{"formula": "SnCdSeTe", "sg": "R3m", "xc": "PET-OMAD-S (machine-learned potential)", "lowest zone-centre optic mode frequency (negative when imaginary) [cm-1]": 63.46}
{"formula": "Cs2TlNiF6", "sg": "Fm-3m", "xc": "PET-OMat-S (machine-learned potential)", "cell volume per atom [Å³/atom]": 18.3}
{"formula": "Cs2Ag2TiS4", "sg": "P4_2/mcm", "xc": "r2SCAN meta-GGA", "hole eff. mass (directional harmonic avg.) [mₑ]": 0.607}
{"formula": "In4Te2SeS", "sg": "P3m1", "case": "+1% uniaxial strain along [11-20]", "xc": "PBE+D3", "cell volume per atom [Å³/atom]": 32.7}
{"formula": "MgGeO2", "sg": "Pnma", "xc": "DFT-LDA", "hole eff. mass (directional harmonic avg.) [mₑ]": 0.942}
{"formula": "RbMg4ScAs4", "sg": "P2/m", "case": "+3% biaxial strain in the (001) plane", "xc": "DFT (PBE)", "hole eff. mass (directional harmonic avg.) [mₑ]": 0.244}
{"formula": "ordered Sn0.0625Ge0.0625Si0.875", "sg": "P-42m", "xc": "GFN1-xTB (tight binding)", "cell volume per atom [Å³/atom]": 22.6}
{"formula": "β-PtAl", "xc": "DFT (PBEsol)", "density of states within about 0.2 eV of the Fermi energy [states/eV per atom]": 0.326, "average v_F [10⁵ m/s]": 10.23}
{"formula": "zincblende InSb", "sg": "F-43m", "case": "+1% uniaxial strain along [001]", "xc": "HSE03", "calculated band gap [eV]": 0.00, "experiment": "unstrained InSb (sphalerite, F-43m): band gap = 0.18 eV (at Γ)"}
{"formula": "Zn6S3SeTe2", "sg": "P3m1", "case": "-0.8% biaxial strain in the (0001) plane", "xc": "DFT (PBE)", "calculated band gap [eV]": 0.58}
{"formula": "ordered Na0.5Li0.5BaAs", "sg": "P-62m", "xc": "PET-OMat-S (machine-learned potential)", "lowest zone-centre optic mode frequency (negative when imaginary) [cm-1]": 54.04}
{"formula": "PtNiAl2", "sg": "Pmn2_1", "case": "-3% uniaxial strain along [010]", "xc": "PET-MAD-S 1.6 (machine-learned potential)", "E_strain [meV/atom]": 4.528, "applied uniaxial stress (σ > 0 for tension) [GPa]": -3.493}